DFT results

We ran PBEsol ΔSCF on r2SCAN+rVV10 geometries on an O atom (in C7H9O2Si; bonded to C and Si) of the adsorbed product of the step O-SiPh(OMe)2* + H2O → O-SiPh(OH)(OMe)* + MeOH (earlier: SiPh(OMe)3 binds at O-H and loses OMe as MeOH) on amorphous SiO2 surface with OH at an areal density of 4.1 nm⁻² (at a coverage of 0.69/nm²) (remark: its lab check passed, but had no case like this; one small patch, and a learned potential made the glass; the surface is metastable, as it has a lower form; the product may have lower forms) and found that its core-level O 1s binding energy (from the vacuum level of the adsorbate-free surface, calibrated to one measured line) is 538.28 eV and its core-level O 1s binding-energy shift (relative to the substrate's own line) is 0.12 eV.